Q: What does RPBE//rev-vdW-DF2 give for Al(C2H5)3 adsorbed on the C2H5-precovered (5.3 nm⁻²), Al/Ni-terminated NiAl(110) surface (0.94 nm² of surface per periodic cell) (remark: a rough estimate, and no saddle)?
A: The energy barrier for the molecule to penetrate the adlayer, relative to the gas phase is 3.64 eV.

Q: What does optB88-vdW//rev-vdW-DF2 give for H2 adsorbed on Ru(0001) precovered with 5.9 C2H5 per nm² (1.02 nm² cell) (remark: a rough estimate, and no saddle)?
A: The energy barrier for the molecule to penetrate the adlayer, relative to the gas phase is 0.24 eV.

Task: estimate the optB88-vdW//rev-vdW-DF2 result for H2 on CO/Mo(110) at a precoverage of 12.5 CO/nm² (1.12 nm² of surface per periodic cell) (remark: a rough estimate, and no saddle).
Answer: energy barrier for the molecule to penetrate the adlayer, relative to the gas phase 0.40 eV